First-principles data

NiAgTe (space group P4/nmm)
functional: HISS
density of states N(E) averaged over approximately E_F ± 0.2 eV: 0.334 states/eV per atom

Ta2NbRh9 (space group P-3m1)
functional: DFT (LDA)
calculated energy band gap: 0.00 eV

Cu6InSb (space group P-6m2)
functional: OFR2
remark: doubtful: it includes the strain energy of another functional's geometry
formation energy from the elements: 0.04 eV/atom

ordered Ge0.25Si0.75 (space group P-4m2), uniaxially strained by +0.8% along [100]
functional: GFN1-xTB (tight binding)
E(ε) − E(0): 0.507 meV atom⁻¹
axial stress under uniaxial loading (tensile positive): 0.903 GPa